Formula & Space group & Case & Functional & Remark & Result \\
\hline
bare monoclinic WO3(001) & - & etch step *OH + *OH → *O + H2O(g) (H2O forming from OH and a neighbouring OH; once the site has reacted with 2 HF), 1.08 nm² cell & r2SCAN+rVV10 & - & r(O-H) at the TS, bond formed 1.27 Å; oxygen-hydrogen distance in the transition-state geometry, for the bond that breaks 1.18 Å; oxygen-tungsten distance in the transition-state geometry, for the bond that breaks 1.99 Å; lower bound on ν‡, the imaginary frequency at the saddle point 1160 cm^-1 \\
bare wurtzite ZnO(10-10) & - & ordered monolayer of the sulfonic acid C18H38O3S (R-SO3H → RSO3* + H*, R = octadecyl, H* on a surface anion), 2.39 molecules per nm², 2 per cell & rev-vdW-DF2 & this kind of calculation missed its lab check; such tilts were far too large & average angle between the molecular tails and the surface normal 64 ° \\
NH$_2$ adsorbed on Ru(10$\bar{1}$5) precovered with 1.2 dmpd per nm² & - & 1.69 nm² cell, dmpd: 2,4-dimethylpentadienyl & rev-vdW-DF2 & - & q$_{Bader}$(ads) -0.36 e; Δφ on adsorption -0.13 eV; maximum harmonic vibrational wavenumber of the adsorbate 3441 cm^-1 \\
cobalt monosilicide & #198 & randomly located oxygen interstitial defects (O_i), 6.2 per 100 lattice sites, begun with parallel moments & DFT (PBEsol) & - & theoretical density 6.57 g/cm3; relative volume difference from the pristine crystal with the same number of sites (uncertain by 0.5 percentage points or more) 6.7 % \\
(101)-oriented alpha-cristobalite SiO$_2$ with a silanol number of 4.9 OH/nm2 (all single silanols) & - & reaction O-H* + ScCp3 → O-Sc(C5H5)2* + CpH (first ligand exchange), 1.63 nm² cell & transition-state theory on HSE06-D3(BJ)//r2SCAN+rVV10 & r2SCAN+rVV10 missed its lab check on barriers & log10(k$_f$/s⁻¹) at 100 °C starting from the adsorbed pre-reaction complex 9.1; log10(k$_f$/s⁻¹) at 200 °C starting from the adsorbed pre-reaction complex 9.9; log10(k$_f$/s⁻¹) at 300 °C starting from the adsorbed pre-reaction complex 10.4; log10(k$_f$/s⁻¹) at 400 °C starting from the adsorbed pre-reaction complex 10.7 \\
diamond cubic elemental silicon & - & Pt at a substitutional site neighboring C at a substitutional site (PtSi–CSi), net spin 0 μB at charge 0 and 1 μB at charge -1 & DD-r2SCAN & from an extrapolated curve; such barriers missed their lab check, and real ones can be far lower & classical electron capture barrier at charge 0 from the configuration coordinate diagram 0.04 eV \\
non-crystalline In–Ga–Zn oxide with [In]:[Ga]:[Zn] = 2:1:2 & - & O atom (bonded to 2 In and 1 Zn; 3.29 Å from the defect) at an O vacancy holding two H (charge 0; as two H on metals; the missing O was bonded to 2 In and 1 Zn; nearest metals Zn at 2.0 Å, In at 2.1 Å, Zn at 2.9 Å, In at 3.1 Å and Zn at 3.4 Å) & r2SCAN meta-GGA & such values missed their lab check; a learned potential made the glass; includes a lasting rearrangement of the glass; the sign means little, as η is near 1 & C_Q (e²qQ/h) of ¹⁷O -3.22 MHz; EFG tensor asymmetry 0.99 \\
a single Sb adatom on bare NiSi(010), in the setting Pnma, whose b is the shortest axis & - & - & RPBE & the same calculation in r2SCAN+rVV10 missed its lab check on barriers; probably depends on the cell's size; the thin slab distorts; the surface is metastable, as it has a lower form & E$_a$ for hopping along the fast-diffusion direction 0.459 eV; surface migration energy by the hopping mechanism, second easiest direction 0.677 eV \\